## In(OH)₂(H₂O)–PH₂ + H2O (aqueous In–P cleavage, InP cluster model), 1 further explicit water, in pure water, hydrolysis
ωB97M-V/C-PCM//B3LYP-D4 results
remark: this method missed its lab check; includes the metal's uptake of water; the metal may hold too few waters
G(product complex) − G(separated reactants) at 25 °C: 33.8 kJ mol⁻¹

## the reaction CH3N(CH3)CH2C(CH3)O* → CH3N(CH3)CH2C(CH2)O* + H* on Ni/Si-terminated NiSi(010) (axes b < a < c)
harmonic transition-state theory on RPBE//rev-vdW-DF2 results
log10 k_fwd (s⁻¹) at 200 °C: -0.6
log10 k_fwd (s⁻¹) at 300 °C: 1.8
log10 k_fwd (s⁻¹) at 400 °C: 3.4
lg(k_rev/s⁻¹) at 300 °C, site-normalised, unit coverages: 6.7
log10 of the reactive uptake coefficient per gas-surface collision at T = 300 °C: -9.4

## zinc-blende GaAs (F-43m), Te on As's site next to a vacancy of As, net spin 1 μB at charge +1 and 0 μB at charge 0
hybrid DFT (HSE06) results
remark: one charge is never the lowest (negative U); one vibration describes it poorly; such values missed their lab check
effective phonon energy ħΩ in charge state +1, along the +1/0 configuration coordinate: 8 meV
Huang–Rhys factor in charge state 0, starting from the geometry of charge state +1: 40
effective phonon energy ħΩ in charge state 0, along the +1/0 configuration coordinate: 12 meV
emission FWHM at 0 K for electron capture in charge state +1: 0.07 eV

## reaction 2 Zn(C2H5)2(g) + WO2Cl2(g) → W(s) + 2 Zn(C2H5)Cl(g) + C2H4(g) + 2 CO(g) + 3 H2(g)
ωB97M(2) with measured sublimation enthalpies results
remark: the same calculation in ωB97M-V missed its lab check
change in enthalpy on reaction, ΔH, at 298 K: 2.51 eV

## orthorhombic HfO₂ (Pca2₁), Ta-La pair (TaHf–LaHf), charge -1, spin 1/2, about C1 symmetry, nucleus: O with 2 Hf at 2.06 to 2.16 Å, 1 Ta at 2.17 Å and 1 La at 2.89 Å, 2.17 Å from the atom with the most spin
r2SCAN on HSE06 geometries results
remark: the electron may be partly the host's own; in a test radical the isotropic part was over 25% off the all-electron value
¹⁷O A_iso: -2.65 MHz
electron–nuclear dipolar coupling constant T for ¹⁷O (A∥ = A_iso + 2T): -3.85 MHz

## reaction Sc(Me-amd)Cp2* → ScCp2* + Me-amd* on Al/Sc-terminated Al3Sc(111) precovered with 2.0 (Cp) per nm², 2.03 nm² cell, Me-amd: N,N'-dimethylacetamidinate
RPBE//rev-vdW-DF2 results
remark: the barrier may be too high, as the path starts above the reactants' lowest state; the layer rearranges into a higher form than its reference, and a lower one may exist; DFT didn't follow the whole path; the reactant is unbound in this method, so this means little
reaction barrier measured from the adsorbed reactant: 3.33 eV

## ZnO, Sb replacing Zn (SbZn), charge +2, 1 unpaired electron
HSE06 (partly with r2SCAN force constants) + T-matrix results
remark: not checked against measurements; the defect's scattering is probably a little low; a charged defect's resonance can depend on the cell's size; leaves out scattering by the defect's spin or reorientation
first (lowest) phonon-scattering resonance frequency, from phase shifts, whether sharp or broad: 1.3 THz

## substitutional C on an O site with added H near the amorphous HfO₂/amorphous InGaZn₄O₇ interface, 3.7 Å into the amorphous InGaZn4O7 from interface 1
HISS results
remark: one site in one model; includes a wider rearrangement of the stack; an unsure charge correction; the passivant doesn't stay bonded at the defect; not checked against measurements
reaction energy of passivation with H₂ as the atomic reservoir, E_F at midgap of amorphous InGaZn₄O₇ (negative if exothermic): -2.47 eV

## cubic RuSi (Pm3̄m), vacancy-mediated migration of Re, on Si's site, paired with a vacancy of Si
optB86b-vdW on r2SCAN geometries results
remark: not checked against measurements; may not be converged with the cell's size
solute–vacancy binding enthalpy at 0 K (positive when the pair is bound): 0.32 eV

## Ru(0001)-(2×2)-O (hcp hollow, 1/4 ML), band of the antisymmetric Pt-C stretch of CH3 bonded to Pt (one mode per cell) at the reacting site after the step Pt(MeCp)Me3 → Pt(MeCp)Me2* + Me*, 1.0 nm² cell
r2SCAN+rVV10 results
remark: the product may have lower forms
average length of the stretching bonds: 2.081 Å
Cartesian harmonic force constant k coupling the two atoms along their bond: 8.6 eV/Å²

## 4H-SiC (P6₃mc), Mg-Ga pair (MgSi–GaSi), 4H polytype, charge 0, Cs symmetry, local vibrational mode: the 2nd highest of 3, mostly of atoms other than the defect's Mg, in a phonon gap
HSE06 at r2SCAN's lattice results
remark: its lab check passed, but had no case like this
harmonic wavenumber: 649 1/cm

## N₂O* dissociation to NO* and N* on the PhEt-covered Mo(110) surface (1.7 PhEt/nm²), 1.75 nm² cell, PhEt: ethylbenzene
RPBE//rev-vdW-DF2 results
remark: not checked against measurements; it may split as it lands; the search may have missed a lower arrangement of the layer
reaction energy relative to isolated adsorbed species, without coadsorbate interactions: -2.11 eV